Calculated properties

Q: What does a collision-limit estimate on r2SCAN-D4//PBE0-D3(BJ) give for the gas-phase reaction BHI2 → BHI + I (remark: not checked against measurements)?
A: The log10 of an upper bound on the high-pressure rate constant in s⁻¹ (200 °C) is -19.7, the log10 of an upper bound on the high-pressure rate constant in s⁻¹ (300 °C) is -13.3 and the log10 of an upper bound on the high-pressure rate constant in s⁻¹ (400 °C) is -8.9.

Q: What does LAK on r2SCAN geometries give for an O atom (bonded to 2 In and 2 Ga at 1.89 to 2.24 Å) in amorphous In-Ga-O with In:Ga = 1:2 (defect-free, melt-quenched sample 2) (remark: such values missed their lab check; a learned potential made the glass; the sign means little, as η is near 1)?
A: The quadrupole coupling C_Q of ¹⁷O is 2.41 MHz.

Task: estimate the HSE06+rVV10 on r2SCAN+rVV10 geometries result for one Ta atom on free-standing monolayer h-BN with a four-atom hole (one N and its three neighbours) (remark: the same calculation in r2SCAN+rVV10 missed its lab check).
Answer: binding energy (at its deepest site, against the free atom, positive if bound) 14.24 eV and energy relative to an adatom on the pristine sheet (at its deepest site) -13.55 eV

Task: estimate the r2SCAN + Landauer transport result for the H interstitial at the Σ5 (310)[001] symmetric tilt GB of CsCl-structured NiAl (number of solute atoms per unit GB area = 3.86 nm⁻²) (remark: this method missed its lab check on pure metals' clean boundaries).
Answer: specific resistance added to the clean boundary's 0.111 fΩ m², specific resistance 0.685 fΩ m², mean electron reflection probability 40.7 % and Landauer conductance per area 0.5937 ×10¹⁵ S/m²

Q: What does r²SCAN give for a Ga atom (bonded to 5 O; to 6 O without the defect; 2.37 Å from the defect) at an O vacancy holding one H (charge +1; as H on metal; the missing O was bonded to 2 In and 2 Ga; nearest metals In at 2.0 Å, Ga at 2.3 Å, In at 2.3 Å, Ga at 2.4 Å and In at 2.9 Å) in amorphous indium gallium zinc oxide with an atomic ratio of In:Ga:Zn = 3:2:1 (remark: not checked against measurements; a learned potential made the glass; without the cell's charged background, about 0.2 eV higher per unit of positive charge; with the core hole its sign may differ)?
A: The initial-state Ga 1s binding-energy shift (relative to its element's mean in the defect-free film) is -0.17 eV and the initial-state Ga 1s binding-energy shift (relative to the same atom without the defect) is 0.31 eV.

Q: What does PBEsol ΔSCF on r2SCAN+rVV10 geometries give for a surface O atom (bonded to Ti, and to Ti of the adsorbate; 0.3 Å above the adsorbate-free surface's top heavy atom) beside the adsorbed product of the step O-Ti(OiPr)3* + H2O → O-Ti(OH)(OiPr)2* + iPrOH (earlier: Ti(OiPr)4 binds at O-H and loses OiPr as iPrOH) on OH-terminated anatase TiO2(001) (4.7 terminal OH nm⁻²) (at a coverage of 0.78/nm²) (remark: its lab check passed, but had no case like this; the real surface's full reconstruction is left out; the product may have lower forms)?
A: The core-level O 1s binding energy (from the vacuum level of the adsorbate-free surface, calibrated to one measured line) is 535.52 eV and the core-level O 1s binding-energy shift (relative to the substrate's own line) is -0.17 eV.

Q: What does r2SCAN with HSE06 band edges give for B on F's site in rhombohedral YOF (R-3m) (remark: the carriers may be the host's own; a charge may not be stable; the host's gap may be too narrow)?
A: The transition level above valence band (-2/-3) is 5.87 eV and the transition level below conduction band (-2/-3) is 0.77 eV.

Q: What does r2SCAN+rVV10 give for a surface Mo atom (bonded to 10 Mo, and to N of the adsorbate; 0.1 Å above the adsorbate-free surface's top heavy atom; one of 3 alike) beside the adsorbed product of the step Hf(NMe2)4 → Hf(NMe2)3* + NMe2* on adsorbate-free Mo(110) (at a coverage of 0.89/nm²) (remark: the product may have lower forms)?
A: The shortest bond length Mo-Mo is 2.66 Å, the longest bond length Mo-Mo is 3.20 Å and the bond length Mo-N (to the adsorbate) is 2.18 Å.

Q: What does RPBE//r2SCAN+rVV10 give for the reaction O(surface) + 2 HCl(g) → 2 Cl(surface) + H2O(g) on initially clean, siloxane-terminated α-quartz SiO2(0001) with 7.0 O/nm² replaced by Cl (2 Cl per O) (1.44 nm^2 surface supercell) (remark: not checked against measurements; a rebuilt layer, which a real surface needn't reach)?
A: The mean reaction energy (from zero up to this coverage) is 0.28 eV and the mean reaction energy (from 4.9 per nm² up to this coverage) is 0.23 eV.

Q: What does HSE06 on r2SCAN geometries give for an O atom (bonded to 1 In, 1 Ga and 1 Zn; to 1 In, 1 Ga and 2 Zn without the defect; 3.55 Å from the defect) at interstitial H (charge +1; as a hydroxyl; nearest metals Ga at 2.4 Å, Ga at 2.4 Å, Zn at 2.4 Å, Ga at 2.7 Å and Zn at 2.8 Å) in amorphous indium gallium zinc oxide with an atomic ratio of In:Ga:Zn = 1:2:1 (remark: such values missed their lab check; a learned potential made the glass)?
A: The quadrupole coupling C_Q of ¹⁷O is 4.57 MHz.

Task: estimate the ωB97M-V//PBE0-D3(BJ) result for gaseous Co(C5Me5)2.
Answer: ground-state spin multiplicity 2

Task: estimate the PBEsol at r2SCAN's lattice result for C_i in 4H-SiC (4H polytype, charge +2, Cs symmetry, local vibrational mode: the highest of 2, mainly a stretch of C-C).
Answer: harmonic wavenumber 1701 cm-1

Task: estimate the PBEsol ΔSCF on r2SCAN+rVV10 geometries result for an O atom (bonded to 2 H, and to Cu of the surface) of intact adsorbed H2O on adsorbate-free Cu(111) (at a coverage of 1.14/nm²).
Answer: core-level O 1s binding energy (from the Fermi level, calibrated to one measured line) 533.10 eV

Q: What does detailed balance with unit sticking on optB88-vdW//rev-vdW-DF2 give for SiCl3OC(CH3)(CHC(CH3)(O)) adsorbed on Si-terminated MnP-type RhSi(011) (axes b < a < c) (remark: the same calculation in rev-vdW-DF2 missed its lab check on binding energies; a lower, chelated state may have been missed)?
A: The log10 of the desorption rate constant in s⁻¹ (200 °C) is -4.8, the log10 of the desorption rate constant in s⁻¹ (300 °C) is -0.6 and the log10 of the desorption rate constant in s⁻¹ (400 °C) is 2.3.

Q: What does HSE06 give for the S_Si–C_i pair in Si (charge +1, spin 1/2, about Cs symmetry, nucleus: Si with 4 Si at 2.34 to 2.36 Å, 3.37 Å from the atom with the most spin, mean of 2 alike)?
A: The net spin on the atom (in its Voronoi cell) is 0.037 electrons, the net s spin on the atom (in its PAW sphere) is 0.003 electrons, the net p spin on the atom (in its PAW sphere) is 0.016 electrons and the net d spin on the atom (in its PAW sphere) is 0.001 electrons.

Task: estimate the HSE06 result for the Vac_In–Vac_O pair in ZnGaInO4 (P2/m) (Ga and Zn ordered in rows, charge 0, spin 1/2, on the In site with 6 O at a mean 2.19 Å and the O site with 3 In and 1 Zn at a mean 2.12 Å, about Cs symmetry, nucleus: Zn with 5 O at 1.97 to 2.20 Å, 2.02 Å from the atom with the most spin).
Answer: quadrupole coupling eQVzz/h of ⁶⁷Zn -7.58 MHz, field-gradient asymmetry η 0.56, net spin on the atom (in its Voronoi cell) 0.007 electrons, net s spin on the atom (in its PAW sphere) -0.004 electrons, net p spin on the atom (in its PAW sphere) -0.004 electrons and net d spin on the atom (in its PAW sphere) 0.015 electrons

Task: estimate the r2SCAN-D4//ωB97X-D3(BJ) result for the gas-phase dissociation BMe3(NMe3) → BMe2(NMe3) + CH3 (remark: not checked against measurements).
Answer: bond dissociation energy at 0 K 3.65 eV

Task: estimate the ωB97X-D3(BJ) result for gaseous N2F4⁻ (doublet, in loosely held pieces, anion of: tetrafluorohydrazine).
Answer: shortest N-F distance 1.392 Å and N-N distance 1.252 Å

Task: estimate the scalar-relativistic CCSD(T) result for an isolated neutral Si–Rb atom pair (pair energy minus the sum of the isolated-atom energies, lowest state found) (remark: not checked against measurements).
Answer: interaction energy (2.2 Å apart) 1.536 eV, interaction energy (2.4 Å apart) 0.124 eV and interaction energy (2.6 Å apart) -0.735 eV

Q: What does r2SCAN-D4//PBE0-D3(BJ) give for the gas-phase reaction Mo(OMe)4 → MoH(OMe)3 + HCHO (remark: not checked against measurements; a ground state's spin is unsure)?
A: The reaction enthalpy at 298 K is 151.8 kJ/mol.

Q: What does HSE06 give for a regular O atom near the interface of amorphous Al2O3 on amorphous InGaZn4O7 (6.7 Å into the amorphous InGaZn4O7 from interface 2, total charge +1, reaction: O-H → H on another O, sought towards the channel's middle) (remark: one path at one site in one model; the products have a lower arrangement; not checked against measurements)?
A: The reverse barrier is 0.55 eV and the reaction energy (final less initial state) is 0.25 eV.

Q: What does PBEsol give for the P21/c monoclinic phase of Hf0.5Zr0.5O2 with Ce dopants occupying 6.25% of cation sites (fully relaxed Hf15Zr15Ce2O64 supercell, one special quasi-random structure) (remark: not checked against measurements)?
A: The mean optical permittivity is 5.27.

Q: What does r2SCAN+rVV10 give for an unsupported (101) nanosheet comprising 8 cationic layers of orthorhombic Pca21-Hf0.5Zr0.5O2 (polar axis: c, ordering: alternate Hf and Zr planes, cell area: 37 Å², adsorbed per face: 4 H2O/cell, positive-to-negative face transfer: 1 H⁺/cell) (remark: not checked against measurements)?
A: The spacing between cation layers 1 and 2 (counted from the polarization's positive face) is 1.847 Å, the spacing between cation layers 2 and 3 (counted from the polarization's positive face) is 1.770 Å, the spacing between cation layers 3 and 4 (counted from the polarization's positive face) is 1.855 Å, the spacing between cation layers 4 and 5 (counted from the polarization's positive face) is 1.803 Å, the spacing between cation layers 5 and 6 (counted from the polarization's positive face) is 1.821 Å and the spacing between cation layers 6 and 7 (counted from the polarization's positive face) is 1.817 Å.

Task: estimate the r2SCAN+rVV10 result for an antiparallel bilayer of ZrSe2 with its upper layer shifted 1/6 of the cell's long diagonal from AbC CbA stacking (at -2% biaxial strain, sites lettered from the bottom, anions in capitals, AbC AcB is at 1/3) (remark: not checked against measurements).
Answer: energy relative to AbC AcB stacking 40.91 meV per unit cell, interlayer spacing between the facing atomic planes 3.444 Å and electrostatic potential step (vacuum above minus below) 17.1 mV